DFT results

In3Sn5 (#47), neutral tin self-interstitial, Sn-rich environment, 32 atoms per supercell; HSE06 (remark: doubtful: it includes the strain energy of another functional's geometry); defect formation energy: 1.44 eV
Cs2PdS2 (#71), substitutional chlorine impurity at the sulfur site, sublattice concentration 1/14; HSE06; unit cell dimension a: 3.744 Å; unit cell dimension b: 7.612 Å; lattice parameter c: 10.43 Å; average bond length at the dopant site (2 nearest neighbors): 2.725 Å; lattice volume change on a per-atom basis: 1.195 %
Ba2FInO3 (#129), (100)-oriented surface, 8.3 Å thick film; MACE-MPA-0 (machine-learned potential); surface energy γ: 0.65 J/m²
HfS6Zr2 (#162); LDA; formation energy: -1.88 eV/atom
MgNa4Se6Si2 (#5), substitutional phosphorus impurity at the silicon site, sublattice concentration 1/4; PET-OMat-S+D3(BJ) (machine-learned potential); energy of substitution: 1.51 eV
Ca2Pt2Sn (#12), substitutional indium impurity at the tin site, sublattice concentration 1/6; r2SCAN+D3(BJ); energy of substitution: 0.24 eV
I4MoOTl (#5), sheet, number of layers: 1; r2SCAN+rVV10 (remark: not the ground state); E_vac − E_CBM: 5.17 eV
Ca4Ag3Bi (R-3m); r²SCAN; elastic stiffness c33: 40.93 GPa; elastic stiffness c44: 18.98 GPa; Poisson's ratio (Hill): 0.291; polycrystalline longitudinal sound velocity: 3.329 km s⁻¹; polycrystalline transverse sound velocity: 1.807 km s⁻¹; Debye temperature from elastic constants: 200.6 K
CoRhSnZn (#216), (110)-oriented surface, 6.4 Å thick film; r²SCAN (remark: doubtful); spin polarization around the Fermi energy: -18.95 %
rock salt lead telluride (#225), substitutional manganese impurity at the lead site, sublattice concentration 1/16; r²SCAN; unit cell dimension a: 6.498 Å; average bond length at the dopant site (6 nearest neighbors): 3.059 Å; lattice volume change on a per-atom basis: -1.732 %
YbBr2 (ytterbium(II) bromide) (#58), (001)-oriented surface, 10.6 Å thick film; sX-LDA (remark: 4f levels left out); ionization potential (IP): 7.29 eV
N6TiVW4 (#6), substitutional carbon impurity at the nitrogen site (site 4 of 6), sublattice concentration 1/12; LDA (remark: doubtful: it includes the strain energy of another functional's geometry); energy of substitution: 1.47 eV
AsIn2P (#8), (010)-oriented surface, 10.6 Å thick film; r²SCAN; computed band gap: 1.20 eV
MnNiSTe (#160), sheet, number of layers: 1; LDA; near-Fermi-level density of states (DOS, window half-width ≈ 0.2 eV): 0.505 states/eV per atom; spin polarization around the Fermi energy: 51.21 %; highest spin magnetic moment among all atomic sites: 3.431 Bohr magnetons
MgSi2SrZn2 (#164), (11-20)-oriented surface, 6.3 Å thick film; HSE06; workfunction: 4.04 eV
HgTe2Zn (#122), (110)-oriented surface, 6.7 Å thick film; MS-B86bl; ionization potential (IP): 5.02 eV